First-principles data

Crystal; Space group; System; measured; Method; Remark; Result
beta-TiBr3; -; at 300 K; -; r2SCAN+U+rVV10; -; "lattice contribution to the thermal conductivity parallel to a 0.72 W m⁻¹ K⁻¹; b-direction phonon thermal conductivity kph 0.72 W m⁻¹ K⁻¹; c-axis phonon thermal conductivity kph 9.6 W m⁻¹ K⁻¹"
Ti2Sn; P63/mmc; at 600 K; -; r²SCAN; "metallic, and in good metals electrons carry most of the heat; the lattice part leaves out scattering by electrons, so may be too high"; "lattice contribution to the thermal conductivity parallel to a 4.0 W m⁻¹ K⁻¹; b-direction phonon thermal conductivity kph 4.0 W m⁻¹ K⁻¹; c-axis phonon thermal conductivity kph 10 W m⁻¹ K⁻¹"
CuAl3P2Se2; P-4m2; at 300 K; -; r²SCAN; -; "κ_lat 9.3 W m⁻¹ K⁻¹; isotopically pure κph 9.5 W m⁻¹ K⁻¹; lattice thermal conductivity at a grain size of 100 nm 4.9 W m⁻¹ K⁻¹; lattice heat diffusivity 5.4 mm²/s; CV per unit volume 1.71 MJ/(m³ K); anharmonic phonon linewidth as a percentage of phonon frequency (weighted by heat capacity) 1.1"
CaLaGaO4; Pnma; at 600 K; -; r²SCAN; -; "lattice contribution to the thermal conductivity parallel to a 2.5 W m⁻¹ K⁻¹; b-direction phonon thermal conductivity kph 4.1 W m⁻¹ K⁻¹; c-axis phonon thermal conductivity kph 3.4 W m⁻¹ K⁻¹"
4H-BaMnO3; -; at 300 K; -; r2SCAN+U; -; "lattice contribution to the thermal conductivity parallel to a 6.6 W m⁻¹ K⁻¹; b-direction phonon thermal conductivity kph 6.6 W m⁻¹ K⁻¹; c-axis phonon thermal conductivity kph 7.1 W m⁻¹ K⁻¹"
Ga2TeS4; I4/m; at 300 K; -; r2SCAN+rVV10; -; "lattice contribution to the thermal conductivity parallel to a 5.6 W m⁻¹ K⁻¹; b-direction phonon thermal conductivity kph 5.6 W m⁻¹ K⁻¹; c-axis phonon thermal conductivity kph 8.2 W m⁻¹ K⁻¹"
TlErTe2; R-3m; at 300 K; -; r2SCAN+rVV10; -; "lattice contribution to the thermal conductivity parallel to a 1.4 W m⁻¹ K⁻¹; b-direction phonon thermal conductivity kph 1.4 W m⁻¹ K⁻¹; c-axis phonon thermal conductivity kph 1.2 W m⁻¹ K⁻¹"
ordered Sc2Se0.5S2.5; C2/m; at 600 K; -; r²SCAN; -; "lattice contribution to the thermal conductivity parallel to a 2.4 W m⁻¹ K⁻¹; b-direction phonon thermal conductivity kph 4.0 W m⁻¹ K⁻¹; c-axis phonon thermal conductivity kph 1.6 W m⁻¹ K⁻¹"
Y2NiPdO6; P21/c; at 600 K; -; r2SCAN+U; -; "lattice contribution to the thermal conductivity parallel to a 2.5 W m⁻¹ K⁻¹; b-direction phonon thermal conductivity kph 3.1 W m⁻¹ K⁻¹; c-axis phonon thermal conductivity kph 2.6 W m⁻¹ K⁻¹"
Ag3Hg2In3Te8; P-4; at 300 K; -; r2SCAN+rVV10; -; "lattice contribution to the thermal conductivity parallel to a 0.73 W m⁻¹ K⁻¹; b-direction phonon thermal conductivity kph 0.73 W m⁻¹ K⁻¹; c-axis phonon thermal conductivity kph 0.57 W m⁻¹ K⁻¹"
Cu2MgSiSe3S; Cm; at 600 K; -; r²SCAN; -; "lattice contribution to the thermal conductivity parallel to a 2.3 W m⁻¹ K⁻¹; b-direction phonon thermal conductivity kph 2.0 W m⁻¹ K⁻¹; c-axis phonon thermal conductivity kph 2.1 W m⁻¹ K⁻¹"
beta-Ba3Y(BO3)3; -; at 600 K; -; r²SCAN; -; "κ_lat 1.0 W m⁻¹ K⁻¹; isotopically pure κph 1.1 W m⁻¹ K⁻¹; lattice thermal conductivity at a grain size of 100 nm 0.97 W m⁻¹ K⁻¹; lattice heat diffusivity 0.42 mm²/s; CV per unit volume 2.51 MJ/(m³ K); anharmonic phonon linewidth as a percentage of phonon frequency (weighted by heat capacity) 7.0"
Dy3GaS6; Cmc21; at 600 K; -; r²SCAN; -; "κ_lat 1.7 W m⁻¹ K⁻¹; isotopically pure κph 1.7 W m⁻¹ K⁻¹; lattice thermal conductivity at a grain size of 100 nm 1.3 W m⁻¹ K⁻¹; lattice heat diffusivity 0.96 mm²/s; CV per unit volume 1.78 MJ/(m³ K); anharmonic phonon linewidth as a percentage of phonon frequency (weighted by heat capacity) 3.5"
NaDyNiWO6; P21; at 600 K; -; r2SCAN+U; -; "κ_lat 2.4 W m⁻¹ K⁻¹; isotopically pure κph 2.4 W m⁻¹ K⁻¹; lattice thermal conductivity at a grain size of 100 nm 1.9 W m⁻¹ K⁻¹; lattice heat diffusivity 0.70 mm²/s; CV per unit volume 3.40 MJ/(m³ K); anharmonic phonon linewidth as a percentage of phonon frequency (weighted by heat capacity) 5.4"
LaMg3As3; R-3; at 600 K; -; r2SCAN+rVV10; -; "κ_lat 2.1 W m⁻¹ K⁻¹; isotopically pure κph 2.1 W m⁻¹ K⁻¹; lattice thermal conductivity at a grain size of 100 nm 1.5 W m⁻¹ K⁻¹; lattice heat diffusivity 1.3 mm²/s; CV per unit volume 1.59 MJ/(m³ K); anharmonic phonon linewidth as a percentage of phonon frequency (weighted by heat capacity) 2.6"
CaFe2(P2O7)2; P-1; at 600 K; -; r2SCAN+U; -; "κ_lat 1.7 W m⁻¹ K⁻¹; isotopically pure κph 1.7 W m⁻¹ K⁻¹; lattice thermal conductivity at a grain size of 100 nm 1.6 W m⁻¹ K⁻¹; lattice heat diffusivity 0.57 mm²/s; CV per unit volume 2.96 MJ/(m³ K); anharmonic phonon linewidth as a percentage of phonon frequency (weighted by heat capacity) 6.4"
ZnGa2Te3S; P1; at 300 K; -; r2SCAN+rVV10; -; "κ_lat 7.0 W m⁻¹ K⁻¹; isotopically pure κph 7.2 W m⁻¹ K⁻¹; lattice thermal conductivity at a grain size of 100 nm 3.4 W m⁻¹ K⁻¹; lattice heat diffusivity 4.9 mm²/s; CV per unit volume 1.42 MJ/(m³ K); anharmonic phonon linewidth as a percentage of phonon frequency (weighted by heat capacity) 1.1"
BaLaCuS3; Pnma; at 600 K; -; r2SCAN+rVV10; -; "lattice contribution to the thermal conductivity parallel to a 0.87 W m⁻¹ K⁻¹; b-direction phonon thermal conductivity kph 1.3 W m⁻¹ K⁻¹; c-axis phonon thermal conductivity kph 0.72 W m⁻¹ K⁻¹"
BaInAlF6; P3m1; at 300 K; -; r²SCAN; -; "κ_lat 0.87 W m⁻¹ K⁻¹; isotopically pure κph 0.87 W m⁻¹ K⁻¹; lattice thermal conductivity at a grain size of 100 nm 0.84 W m⁻¹ K⁻¹; lattice heat diffusivity 0.36 mm²/s; CV per unit volume 2.44 MJ/(m³ K); anharmonic phonon linewidth as a percentage of phonon frequency (weighted by heat capacity) 7.0"
BiRh3O6; Cmmm; at 600 K; -; r²SCAN; "metallic, and in good metals electrons carry most of the heat; the lattice part leaves out scattering by electrons, so may be too high"; "κ_lat 8.7 W m⁻¹ K⁻¹; isotopically pure κph 8.7 W m⁻¹ K⁻¹; lattice thermal conductivity at a grain size of 100 nm 5.2 W m⁻¹ K⁻¹; lattice heat diffusivity 2.7 mm²/s; CV per unit volume 3.25 MJ/(m³ K); anharmonic phonon linewidth as a percentage of phonon frequency (weighted by heat capacity) 2.5"
33R-SiC; -; at 300 K; "SiC (6H, P63mc): thermal conductivity = 273 W/(m K) (single crystal, along c, 300 K, semi-insulating); SiC (α, P63mc): thermal conductivity = 490 W/(m K) (in the basal plane)"; r²SCAN; -; "lattice contribution to the thermal conductivity parallel to a 360 W m⁻¹ K⁻¹; b-direction phonon thermal conductivity kph 360 W m⁻¹ K⁻¹; c-axis phonon thermal conductivity kph 310 W m⁻¹ K⁻¹"
BaYInO4; P21/c; at 600 K; -; r²SCAN; -; "κ_lat 2.0 W m⁻¹ K⁻¹; isotopically pure κph 2.0 W m⁻¹ K⁻¹; lattice thermal conductivity at a grain size of 100 nm 1.6 W m⁻¹ K⁻¹; lattice heat diffusivity 0.78 mm²/s; CV per unit volume 2.57 MJ/(m³ K); anharmonic phonon linewidth as a percentage of phonon frequency (weighted by heat capacity) 7.4"
demicheleite-(Br) (BiSBr); -; at 300 K; -; r2SCAN+rVV10; -; "lattice contribution to the thermal conductivity parallel to a 0.57 W m⁻¹ K⁻¹; b-direction phonon thermal conductivity kph 2.3 W m⁻¹ K⁻¹; c-axis phonon thermal conductivity kph 0.66 W m⁻¹ K⁻¹"
MnGa2S4; P-42m; at 300 K; -; r²SCAN; -; "lattice contribution to the thermal conductivity parallel to a 18 W m⁻¹ K⁻¹; b-direction phonon thermal conductivity kph 18 W m⁻¹ K⁻¹; c-axis phonon thermal conductivity kph 9.4 W m⁻¹ K⁻¹"